Simulation summary

SiC (F-43m), interstitial Si at the Si core of the Lomer edge dislocation, Burgers vector 1/2⟨110⟩, line along ⟨110⟩, glide plane (001), core structure: 5/7 ring, one defect per 12.3 Å of line by DFT-r2SCAN (remark: an electronic state is unsure; the crystal between the cell's cores is strongly sheared) → distance r from the core center, most stable site, charge state +1 0.9 Å, ΔV/V (Voronoi) of its most favorable site in the clean core (q = +1) 18.5 %